- GaAlS2Se (Cm): PET-OMAD-S (machine-learned potential) arithmetic mean of the Voigt and Reuss shear moduli 18.25 GPa, Young's modulus (Voigt–Reuss–Hill average) 45.69 GPa, Poisson's ratio (Voigt–Reuss–Hill average) 0.252, aggregate compressional wave velocity VP 3.936 km s⁻¹, S-wave velocity of the polycrystalline material 2.267 km s⁻¹, θD from the mean sound velocity 265.7 K
- GaAl3As2Sb2 (P3m1): PET-OMat-S (machine-learned potential) arithmetic mean of the Voigt and Reuss shear moduli 31.04 GPa, Young's modulus (Voigt–Reuss–Hill average) 77.98 GPa, stiffness matrix element C11 97.25 GPa, stiffness matrix element C12 35.58 GPa, stiffness matrix element C13 24.52 GPa, stiffness matrix element C33 115.8 GPa